Computed values

[DFT (PBE)] ordered Sc0.5Al0.5N (#115), lattice fixed to that of GaAlN2: effective mass of electrons = 0.57 m_e
[AM05+U] B3 BeSe: effective mass of electrons = 0.35 m_e
[mBJ] ordered Mg0.5Hg0.5Se (#156): effective mass of electrons = 0.14 m_e
[DFT (PBE)] rock-salt KCl (Fm-3m): effective mass of electrons = 0.45 m_e; vs expt.: electron mass = 0.922 m_e (polaron mass, cyclotron resonance)
[SCAN] cubic GaP, (001)-plane biaxial strain: -1.2%: effective mass of electrons = 0.31 m_e; vs expt.: GaP (F-43m): electron mass = 0.25 m_e (n-type, cyclotron mass, B along [100], pulsed-field cyclotron resonance)
[rSCAN] ZnBeS2 (#156): effective mass of electrons = 0.47 m_e
[PBE+D3(BJ)] AlSb (F-43m), +0.75% uniaxial strain along [111]: effective mass of electrons = 0.33 m_e; vs expt.: unstrained AlSb (zincblende, F-43m): electron mass = 0.39 m_e
[DFT (PBEsol)] Cs3NaF4 (Pm-3m): effective mass of electrons = 0.50 m_e
[revPBE] zinc-blende BAs, (001)-plane biaxial strain: +3%: effective mass of electrons = 0.31 m_e
[mBJ] cubic LiI, (001)-plane biaxial strain: +0.75% (remark: doubtful): effective mass of electrons = 0.60 m_e
[GLLB-SC] BeCdSSe (P3m1), -0.75% biaxial strain in the (0001) plane: effective mass of electrons = 0.20 m_e
[DFT (r2SCAN)] vacancy-ordered double perovskite SnCs2Cl6, (001)-plane biaxial strain: +0.5%: effective mass of electrons = 0.61 m_e
[GLLB-SC] cubic BN, (001)-plane biaxial strain: +1%: effective mass of electrons = 0.39 m_e
[rVV10] GaScYN3 (#156), (0001)-plane biaxial strain: -0.75%: effective mass of electrons = 0.37 m_e
[WC] Bi2Mg2Ca (#164): effective mass of electrons = 0.04 m_e
[WC] InBN2 (#115): effective mass of electrons = 0.16 m_e
[DFT (PBEsol)] hexagonal La2O2S, external pressure of 4 GPa: effective mass of electrons = 0.91 m_e
[DFT (LDA)] SnKP (#186): effective mass of electrons = 0.31 m_e
[DFT (LDA)] Ga4As3P (P-43m): effective mass of electrons = 0.05 m_e; vs expt.: GaP0.25As0.75 (alloy, F-43m): electron mass = 0.15 m_e (5.7e+18 carriers per cm³, 300 K, n-type, reflectivity and Faraday rotation)
[DFT (PBEsol)] hexagonal Li3P (P63/mmc), +1.5% biaxial strain in the (11-20) plane: effective mass of electrons = 0.29 m_e
[DFT (PBEsol)] ordered Ga0.25Al0.75As (#121) (remark: doubtful): effective mass of electrons = 0.33 m_e
[DFT (PBE)] InAlN2 (R3m), -0.8% biaxial strain in the (0001) plane: effective mass of electrons = 0.14 m_e
[revTPSS] antifluorite Rb2Se (Fm-3m): effective mass of electrons = 0.34 m_e
[DFT (PBEsol)] Mg2H3F (#74): effective mass of electrons = 0.55 m_e